| Crystal | Space group | System | Functional | Remark | Result |
|---|---|---|---|---|---|
| bare Al(111) slab | - | C atom (in C11H10Co2O5; bonded to H, C and 2 Co) of the adsorbed product of the step CCTBA → CO* + C11H10Co2O5* (CCTBA dissociates at its Co-C bond), areal coverage of 0.91 per square nanometer | r2SCAN on r2SCAN+rVV10 geometries | the product may have lower forms; a charge-transfer final state, so the main line may lie higher | C Bader charge (core-hole state, incl. hole charge) -1.24 e; core-hole-induced increase in the adsorbate's Bader electron count (overestimates CT) 0.81 |
| wurtzite-type AlN with beryllium substituted on 8.33% and silicon on 8.33% of the cation sites | - | σ = 0, Al40Be4Si4N48 SQS (one configuration), lowest path found for P reversal of 48 f.u., no constraint on the path | HSE06 on r2SCAN+rVV10 geometries | not checked against measurements | switching barrier Eb 75.1 meV per formula unit |
| hydroxylated α-Al2O3(1-102) surface, 4.1 terminal OH groups and 4.1 bridging OH groups per nm² | - | ordered monolayer of the silanetriol C8H20O3Si (O-H* + R-Si(OH)3 → O-Si(OH)2R* + H2O, R = octyl), areal density 4.11 nm⁻², 1-molecule supercell | BEEF-vdW on rev-vdW-DF2 geometries | not checked against measurements; the silanes aren't cross-linked; protons moved, so the layer isn't quite the equation's product | energy of reaction per attached molecule starting from the unfunctionalised substrate and the gas (negative if downhill) -1.75 eV |
| silicon nitride Si-N scission by HF2⁻ with NH4⁺ (aqueous, cluster model Si(NH2)(OH)2-N(SiH3)2) | - | 3 more waters included explicitly, 1 mol dm⁻³ etchant with its components already associated, proceeds associatively | ωB97M-V/SMD//B3LYP-D4 | this method missed its lab check | electronic complexation energy (reactant complex minus separated reactants) -70.3 kJ/mol; electronic energy of transition state 1 (silicon–fluorine bond formation) referenced to the infinitely separated reactants -53.6 kJ/mol; electronic energy ΔE of the first intermediate (an adduct) with the separated reactants as zero -105.1 kJ/mol; ΔE‡_elec (separated reactants → TS2, Si–F bond formation) -69.0 kJ/mol; electronic energy of the addition intermediate Int2 relative to the separated-reactant asymptote -106.8 kJ/mol; relative electronic energy of TS3 (H transfer, separated reactants set to zero) -68.5 kJ/mol |
| clean NiSi(010) (Pnma setting, b the shortest axis) | - | surface Si atom (bonded to 4 Ni and Si, and to C of the adsorbate; 0.1 Å above the adsorbate-free surface's top heavy atom) beside adsorbed MgCp2 (with a ligand detached from its metal), areal coverage of 0.89 per square nanometer | r2SCAN on r2SCAN+rVV10 geometries | the thin slab distorts; the surface is metastable, as it has a lower form; partly dissociated, with a bond stretched by over 18%; at best metastable, as a reacted form is lower | ground-state partial charge on Si from Bader analysis 0.81 e; Si Bader charge (core-hole state, incl. hole charge) -0.04 e |
| TiB2 | No. 191 | nitrogen hopping between interstitial positions, ∥ [001], fastest axis | RPBE + harmonic transition-state theory on rescaled r2SCAN geometries and vibrations | not checked against measurements; one hop wasn't confirmed by a DFT saddle, so a barrier may be higher; most of the impurity would be trapped at vacancies, so a measured diffusivity would be lower; reaching this path from the most stable site may cost more | common logarithm of the diffusion constant in m² s⁻¹ at 100 °C -11.7; common logarithm of the diffusion constant in m² s⁻¹ at 400 °C -9.7; common logarithm of the diffusion constant in m² s⁻¹ at 800 °C -8.8; apparent activation energy of the diffusion coefficient at 400 °C 0.32 eV; log₁₀[D₀/(m² s⁻¹)] at 400 °C -7.4 |
| cubic Y2O3 | - | nearest-neighbor Zr_{Y}–O_{i} pair, charge 0, spin 1/2, on the Y site with 6 O at a mean 2.28 Å, about C1 symmetry, nucleus: Zr with 7 O at 2.12 to 2.25 Å, part of the defect, 2.12 Å from the atom with the most spin | DD-PBE0 on HSE06 geometries | this charge is never the stable one; the isotropic part is numerically unsure by about 3 MHz; the isotropic part lacks core polarization | ⁹¹Zr isotropic hyperfine coupling constant 15.0 MHz |
| H-covered Ge(111) | - | reaction SiCl2(g) + H* → SiHCl2* (insertion in a surface bond) at a surface Ge atom, 1.25 nm² cell | transition-state theory on ωB97M-V//r2SCAN+rVV10 with a CCSD(T) cluster correction | not checked against measurements | log10 of the gas-surface reaction rate in s⁻¹ per free site at a reactant gas pressure of 1 Torr and 300 °C -1.5; log10 of the gas-surface reaction rate in s⁻¹ per free site at a reactant gas pressure of 1 Torr and 400 °C -1.0; log10 of the gas-surface reaction rate in s⁻¹ per free site at a reactant gas pressure of 1 Torr and 500 °C -0.7; log10 k (s⁻¹) for barrier crossing from the adsorbed state, 300 °C 7.1; log10 k (s⁻¹) for barrier crossing from the adsorbed state, 400 °C 7.8; log10 k (s⁻¹) for barrier crossing from the adsorbed state, 500 °C 8.4 |
| short-circuited capacitor of tetragonal P4mm BaTiO3(001) with Ni-terminated NiAl(001) electrodes | - | tFE = 17 cation layers, TiO2-terminated, NiAl (CsCl type) strained to the FE lattice, sharp interfaces, single domain | PBEsol in Quantum ESPRESSO on r2SCAN+rVV10 geometries | the same calculation in HSE06 missed its lab check; carriers spilled into the film in r2SCAN+rVV10, so barriers and fields reflect a pinned band edge, not the interface | Schottky barrier for electrons ΦBn (P away from the contact) 0.04 eV; Schottky barrier for electrons ΦBn (P toward the contact) -0.27 eV; p-type Schottky barrier with polarisation pointing away from the interface 1.77 eV; φBp at the interface where P points from the film into the electrode 2.08 eV |
| 2×2 Al adatom structure of clean AlN(0001) | - | reaction AlCl3(g) → AlCl2* + Cl* (dissociative adsorption; AlCl2 goes to the Al adatom and Cl to the Al rest atom) at an adatom and the nearest rest atom (bare Al and bare Al), 1.00 nm² slab cell | rev-vdW-DF2//r2SCAN+rVV10 | r2SCAN+rVV10 missed its lab check on barriers; a barrierless path may exist; a lower path may exist; one fragment hasn't reached its own site; other bonds change too; the saddle may be that of another motion | reverse activation energy 0.62 eV |
| formation of NH3 and AlBr(OH)2(H2O) from HBr and Al(OH)2(NH2)(H2O) in aqueous solution | - | undissociated species, c = 1 mol/L, pure H2O as implicit solvent only | PBE0-D3(BJ)/SMD//B3LYP-D4 | checked against only a few measurements | ΔG of reaction (25 °C) -12.8 kJ/mol |
| OH-terminated amorphous SiO2 (4.1 OH nm⁻²) | - | band of the twist of CH2 bonded to C and N (mixed with the wag of CH2 bonded to C and N; one mode per cell) at the reacting site after the step O-H* + (O)2Hf(NEtMe)2* → (O)3Hf(NEtMe)* + HNEtMe (earlier: Hf(NEtMe)4 binds at O-H and loses NEtMe as HNEtMe, then the grafted group loses NEtMe as HNEtMe to another O-H), lateral cell size 1.5 nm² | r2SCAN+rVV10 | one small patch, and a learned potential made the glass; the product may have lower forms | share of the assigned vibration in the band 41 % |